Calculated properties

* NiSi2Ta2 (Immm, #71): SevenNet-0 (machine-learned potential) formation enthalpy -0.64 eV per atom